First-principles data

With DFT (PBEsol), we obtain for substitutional copper (Cu_Co) in α-cobalt (remark: the same calculation in RPBE missed its lab check) a V_rel of 0.9 Å^3, a slope of the defect formation energy versus biaxial strain in the (001) plane (tensile positive) of -19 meV/% and a ∂E_form/∂ε for [100] uniaxial loading with free lateral relaxation, tensile strain positive of -6 meV/%.
Calculations on Si on Mo's site in Mo3Al (space group Pm-3n) with DFT (r2SCAN) yield an Ω_rel (supercell size: 216 sites) of -1.5 Å^3, a shortest defect–Mo distance of 2.46 Å and a Bader charge on the Si point-defect atom of -0.66 e.
With DFT (r2SCAN), we obtain for a palladium-on-silicon antisite defect (Pd_Si) in Pd2Si (palladium silicide) (space group P-62m) (the 1b Si site) (remark: the crystal distorts easily, so it may depend on the cell; a host atom left its site as it relaxed; may depend on the cell's size) an Ω_rel (supercell size: 180 sites) of 14.1 Å^3, a shortest defect–Pd distance of 2.57 Å, an off-centre displacement of the Pd defect atom from its site of 0.57 Å and a Bader charge on the Pd point-defect atom of -0.14 e.
With DFT (PBEsol), we obtain for an iron interstitial (Fe_i) in InGaZnO4 (IGZO) (space group P2/m) (with its cations ordered, in the lowest form on its migration path) (remark: not checked against measurements) a trace of the relaxation volume tensor for q = +3, E_F at the VBM of 24.1 Å^3 and an Ω_rel for q = +3 with E_F at the conduction-band minimum of 34.1 Å^3.
With DFT (PBEsol), we obtain for a palladium-vacancy complex (V_Rh–Pd_Rh) in fcc rhodium (in the lowest form on its migration path) (remark: a rival form or path lies close; this method missed its lab check) a V_rel of -3.8 Å^3.
With RPBE, we obtain for Mn on Ni's site in MnP-type NiSi (space group Pnma) (remark: not checked against measurements) a V_rel of 1.2 Å^3, a local magnetic moment on the solute atom of 1.0 μB, a defect-induced change in total magnetic moment of 1.0 μB, a slope of the defect formation energy versus biaxial strain in the (001) plane (tensile positive) of 42 meV/% and a ∂E_form/∂ε for [100] uniaxial loading with free lateral relaxation, tensile strain positive of -20 meV/%.
With DFT (r2SCAN), we obtain for Si on N's site next to interstitial H in β-Si3N4 (space group P63/m) (in its lowest form at each charge) (remark: the pair may not be bound; not checked against measurements) a trace of the relaxation volume tensor for q = -2, E_F at the VBM of 12.7 Å^3, an Ω_rel for q = -2 with E_F at the conduction-band minimum of 8.1 Å^3, a linear strain dependence of the formation energy under in-plane biaxial tension on (001), defect charge -2, Fermi level pinned at the valence band edge of -203 meV/%, a rate of change of the formation energy with uniaxial-stress tensile strain along [100], q = -2, Fermi energy at the valence band edge, lowest value over orientations of -222 meV/% and a max ∂E_form/∂ε for [100] uniaxial stress, tension positive, maximum taken over orientations, charge state q = -2, ε_F = VBM of 150 meV/%.
With hybrid DFT (HSE06), we obtain for N on O's site next to a vacancy of O in monoclinic ZrO2 (space group P21/c) (in the lowest form on its migration path) (remark: a rival form or path lies close; not checked against measurements) a trace of the relaxation volume tensor for q = +1, E_F at the VBM of 0.6 Å^3 and an Ω_rel for q = +1 with E_F at the conduction-band minimum of 0.0 Å^3.
With DFT (r2SCAN), we obtain for a gold-on-aluminum antisite defect (Au_Al) in AlAu (space group P21/m) (the 2e Al site whose nearest neighbor is Au at 2.59 Å, cell with β = 92°) an Ω_rel (supercell size: 240 sites) of 3.4 Å^3, a shortest defect–Al distance of 2.72 Å, an off-centre displacement of the Au defect atom from its site of 0.09 Å and a Bader charge on the Au point-defect atom of -0.57 e.
Calculations on the hydrogen–vacancy complex (H_i–V_Ga) in CuAu-type As2GaIn (an ordered alloy, in its lowest form at each charge) with DFT (r2SCAN) (remark: not checked against measurements) yield a trace of the relaxation volume tensor for q = -2, E_F at the VBM of -6.4 Å^3, an Ω_rel for q = -2 with E_F at the conduction-band minimum of -37.2 Å^3, a linear strain dependence of the formation energy under in-plane biaxial tension on (001), defect charge -2, Fermi level pinned at the valence band edge of 60 meV/%, a formation energy change per unit tensile strain under uniaxial stress along [100] (tetragonal axes), lowest value over orientations, q = -2, E_F at the valence band maximum of 28 meV/% and a max. dE_f/dε over orientations (uniaxial stress ∥ [100], tetragonal cell, tensile ε > 0, q = -2, E_F = E_VBM) of 30 meV/%.
Calculations on an iridium-for-silicon substitution (Ir_Si) in 3C-silicon carbide (space group F-43m) (in its lowest form at each charge) with hybrid DFT (HSE06) (remark: not checked against measurements) yield a V_rel (q = 0) of 5.8 Å^3, a (dE_f/dε_∥)_min over orientations, (001) biaxial strain, tension positive, q = 0 of -138 meV/%, a largest (most positive or least negative) strain derivative of the formation energy among defect orientations, (001) biaxial tension, q = 0 of -58 meV/%, a dE_f/dε for uniaxial stress ∥ [110] (ε > 0 in tension, q = 0, min. over orientations) of -73 meV/% and a strain derivative of the defect formation energy for uniaxial stress along [110] (tensile strain positive), charge state 0, maximum over defect orientations of -31 meV/%.
With DFT (r2SCAN), we obtain for a hafnium-site vacancy (V_Hf) in polar orthorhombic hafnium oxide (space group Pca21) (in its lowest form at each charge) (remark: not checked against measurements) a trace of the relaxation volume tensor for q = -2, E_F at the VBM of 5.5 Å^3, an Ω_rel for q = -2 with E_F at the conduction-band minimum of 2.0 Å^3, a linear strain dependence of the formation energy under in-plane biaxial tension on (001), defect charge -2, Fermi level pinned at the valence band edge of 18 meV/% and a dE_f/dε (uniaxial stress ∥ [100], tensile ε > 0, q = -2, E_F = E_VBM) of 81 meV/%.
With DFT (PBEsol), we obtain for a hydrogen interstitial (H_i) in ZrSiO4 (zirconium silicate) (space group I41/amd) (in the lowest form on its migration path) (remark: not checked against measurements) a trace of the relaxation volume tensor for q = +1, E_F at the VBM of 1.4 Å^3 and an Ω_rel for q = +1 with E_F at the conduction-band minimum of 5.6 Å^3.
With DD-r²SCAN, we obtain for C on O's site in MgO (space group Fm-3m) (in its lowest form at each charge) (remark: not checked against measurements) a trace of the relaxation volume tensor for q = -2, E_F at the VBM of 15.5 Å^3, an Ω_rel for q = -2 with E_F at the conduction-band minimum of -5.2 Å^3, a linear strain dependence of the formation energy under in-plane biaxial tension on (001), defect charge -2, Fermi level pinned at the valence band edge of -245 meV/% and a dE_f/dε (uniaxial stress ∥ [110], tensile ε > 0, q = -2, E_F = E_VBM) of -115 meV/%.
With hybrid DFT (HSE06), we obtain for a magnesium interstitial (Mg_i) in diamond cubic silicon (in its lowest form at each charge) a V_rel (q = 0) of 10.2 Å^3.
Calculations on the vacancy–phosphorus complex (V_Si–P_Ge) in zincblende GeSi (an ordered alloy, in its lowest form at each charge) with hybrid DFT (HSE06) (remark: not checked against measurements) yield a V_rel (q = 0) of -18.0 Å^3, a (dE_f/dε_∥)_min over orientations, (001) biaxial strain, tension positive, q = 0 of 81 meV/%, a largest (most positive or least negative) strain derivative of the formation energy among defect orientations, (001) biaxial tension, q = 0 of 207 meV/%, a dE_f/dε for uniaxial stress ∥ [110] (ε > 0 in tension, q = 0, min. over orientations) of -3 meV/% and a strain derivative of the defect formation energy for uniaxial stress along [110] (tensile strain positive), charge state 0, maximum over defect orientations of 202 meV/%.
Calculations on nitrogen diffusing interstitially in TiSi (titanium monosilicide) (space group Pnma) (at the highest saddle for diffusion along [010], N next to 1 Si and 2 Ti) with DFT (r2SCAN) (remark: rough, from a coarse k-mesh) yield a V_rel of 11.7 Å^3.
Calculations on the hydrogen–phosphorus complex (H_i–P_N) in wurtzite gallium nitride (space group P63mc) (in its lowest form at each charge) with DD-r²SCAN (remark: not checked against measurements) yield a trace of the relaxation volume tensor for q = +1, E_F at the VBM of 20.2 Å^3, an Ω_rel for q = +1 with E_F at the conduction-band minimum of 26.2 Å^3, a linear strain dependence of the formation energy under in-plane biaxial tension on (001), defect charge +1, Fermi level pinned at the valence band edge of -389 meV/%, a rate of change of the formation energy with uniaxial-stress tensile strain along [100], q = +1, Fermi energy at the valence band edge, lowest value over orientations of -134 meV/% and a max ∂E_form/∂ε for [100] uniaxial stress, tension positive, maximum taken over orientations, charge state q = +1, ε_F = VBM of -130 meV/%.
Calculations on a vacancy of B in cubic BAs (space group F-43m) (in its lowest form at each charge) with hybrid DFT (HSE06) (remark: the spin is unsure; not checked against measurements) yield a V_rel (q = 0) of -0.4 Å^3, a rate of change of formation energy with (001) in-plane biaxial tensile strain at charge 0 of 6 meV/% and a formation energy change per unit tensile strain under [110] uniaxial stress, defect charge 0 of 3 meV/%.
Calculations on Cl migration by the interstitial mechanism in ZrN (space group Fm-3m) (at rest Cl takes a site of N and pushes that atom out, at the highest saddle for diffusion in three dimensions, Cl next to 4 Zr and 4 N, host N displaced off the lattice sites) with DFT (r2SCAN) (remark: rough, from a coarse k-mesh) yield a V_rel of 27.3 Å^3.
Calculations on a vacancy of O in theta-Al2O3 (space group C2/m) (in its lowest form at each charge) with DFT (r2SCAN) (remark: not checked against measurements) yield a trace of the relaxation volume tensor for q = -1, E_F at the VBM of 1.2 Å^3 and an Ω_rel for q = -1 with E_F at the conduction-band minimum of -6.0 Å^3.
With RPBE, we obtain for a palladium-for-nickel substitution (Pd_Ni) in fluorite-type nickel disilicide (remark: not checked against measurements) a V_rel of 9.0 Å^3, a slope of the defect formation energy versus biaxial strain in the (001) plane (tensile positive) of -45 meV/% and a ∂E_form/∂ε for [100] uniaxial loading with free lateral relaxation, tensile strain positive of -13 meV/%.
Calculations on a chlorine-for-nitrogen substitution (Cl_N) in θ-tantalum nitride (space group P-6m2) with DFT (r2SCAN) (remark: not checked against measurements) yield a V_rel of 8.7 Å^3, a slope of the defect formation energy versus biaxial strain in the (001) plane (tensile positive) of -293 meV/% and a ∂E_form/∂ε for [100] uniaxial loading with free lateral relaxation, tensile strain positive of -104 meV/%.
With DFT (PBEsol), we obtain for a palladium interstitial (Pd_i) in wurtzite aluminum nitride (in the lowest form on its migration path) (remark: not checked against measurements) a V_rel (q = 0) of 16.9 Å^3.
Calculations on a nitrogen-for-silicon substitution (N_Si) in C54 titanium disilicide (space group Fddd) with RPBE (remark: not checked against measurements) yield a V_rel of -5.1 Å^3, a slope of the defect formation energy versus biaxial strain in the (001) plane (tensile positive) of 40 meV/% and a ∂E_form/∂ε for [100] uniaxial loading with free lateral relaxation, tensile strain positive of 9 meV/%.
Calculations on O trapped at a vacancy of Al in ScAl (space group Pm-3m) (O next to 1 Al and 4 Sc) with DFT (r2SCAN) (remark: rough, from a coarse k-mesh) yield a V_rel of -2.0 Å^3.
With DFT (r2SCAN), we obtain for an arsenic-for-oxygen substitution (As_O) in bixbyite indium oxide (in its lowest form at each charge) (remark: not checked against measurements) a trace of the relaxation volume tensor for q = +1, E_F at the VBM of 18.2 Å^3, an Ω_rel for q = +1 with E_F at the conduction-band minimum of 23.6 Å^3, a min. slope of formation energy vs. (001) biaxial tensile strain across orientational variants of the defect, q = +1, E_F = VBM of -296 meV/%, a max. slope of formation energy vs. (001) biaxial tensile strain across orientational variants of the defect, q = +1, E_F = VBM of -8 meV/%, a rate of change of the formation energy with uniaxial-stress tensile strain along [110], q = +1, Fermi energy at the valence band edge, lowest value over orientations of -143 meV/% and a max ∂E_form/∂ε for [110] uniaxial stress, tension positive, maximum taken over orientations, charge state q = +1, ε_F = VBM of 32 meV/%.
With DFT (r2SCAN), we obtain for an oxygen interstitial (O_i) in face-centered cubic aluminum (in the lowest form on its migration path) (remark: the same calculation in PBEsol missed its lab check) a V_rel of 9.5 Å^3.
Calculations on Li on Ga's site next to interstitial Li in beta-Ga2O3 (space group C2/m) (in its lowest form at each charge) with DD-r²SCAN (remark: not checked against measurements) yield a trace of the relaxation volume tensor for q = -1, E_F at the VBM of 6.8 Å^3, an Ω_rel for q = -1 with E_F at the conduction-band minimum of -0.4 Å^3, a linear strain dependence of the formation energy under in-plane biaxial tension on (001), defect charge -1, Fermi level pinned at the valence band edge of -187 meV/% and a dE_f/dε (uniaxial stress ∥ [100], tensile ε > 0, q = -1, E_F = E_VBM) of -104 meV/%.
With DFT (r2SCAN), we obtain for a single vacancy (V_W) in W (tungsten) (space group Im-3m) an Ω_rel (supercell size: 108 sites) of -5.7 Å^3 and a vibrational contribution to the formation entropy of 0.7 k_B.
With DFT (r2SCAN), we obtain for a ruthenium-for-scandium substitution (Ru_Sc) in L12 scandium trialuminide (remark: not checked against measurements) a V_rel of -7.1 Å^3, a (dE_f/dε_∥)_min over orientations, (001) biaxial strain, tension positive of 50 meV/%, a maximum dE_f/dε over defect orientations for biaxial tensile strain in the (001) plane of 98 meV/%, a strain derivative of the defect formation energy for uniaxial stress along [100] (tensile strain positive), minimum over defect orientations of 1 meV/% and a maximum ∂E_form/∂ε over orientations, uniaxial tension along [100] with lateral relaxation of 41 meV/%.
With hybrid DFT (HSE06), we obtain for Cu on Ga's site next to O on As's site in zinc-blende GaAs (space group F-43m) (in its lowest form at each charge) a V_rel (q = 0) of -19.7 Å^3, a (dE_f/dε_∥)_min over orientations, (001) biaxial strain, tension positive, q = 0 of 66 meV/%, a largest (most positive or least negative) strain derivative of the formation energy among defect orientations, (001) biaxial tension, q = 0 of 120 meV/%, a dE_f/dε for uniaxial stress ∥ [110] (ε > 0 in tension, q = 0, min. over orientations) of 7 meV/% and a strain derivative of the defect formation energy for uniaxial stress along [110] (tensile strain positive), charge state 0, maximum over defect orientations of 110 meV/%.